Q: What does DFT (r2SCAN) give for CdZrGeO5 (space group C2/c)?
A: The formation energy is -2.4 eV/atom.

Q: What does DFT (r2SCAN) give for Be2Cd3STe4 (space group Imm2)?
A: The formation energy is -0.6 eV/atom.

Q: What does r²SCAN-L give for Ta3AuZn2 (space group P4/mmm)?
A: The formation energy is 0.0 eV/atom.

Task: estimate the DFT-PBEsol result for Hg3Zn3Se5Te (space group P3m1).
Answer: formation energy -0.4 eV/atom

Q: What does SOGGA give for Ba2Zn2O2SeTe (space group P3m1) (remark: doubtful: it includes the strain energy of another functional's geometry)?
A: The formation energy is -1.7 eV/atom.

Task: estimate the DFT (LDA) result for NbIO4F2 (space group P1) (remark: doubtful: it includes the strain energy of another functional's geometry).
Answer: formation energy -2.0 eV/atom

Q: What does DFT-PBEsol give for NaTlInNbTe4 (space group I222)?
A: The formation energy is -0.3 eV/atom.

Task: estimate the rSCAN result for MgHf3N4 (space group Pm-3m).
Answer: formation energy -1.9 eV/atom

Q: What does DFT-PBEsol give for In3GaN4 (space group Pm)?
A: The formation energy is -0.1 eV/atom.

Q: What does OFR2 give for Ti2TaZn (space group P4/mmm) (remark: doubtful: it includes the strain energy of another functional's geometry)?
A: The formation energy is -0.1 eV/atom.

Q: What does r²SCAN+rVV10 give for CaLaAuNi (space group Amm2) (remark: doubtful: it includes the strain energy of another functional's geometry)?
A: The formation energy is -0.5 eV/atom.

Task: estimate the rVV10 result for Sb4S3SeTe2 (space group R3m).
Answer: formation energy -0.2 eV/atom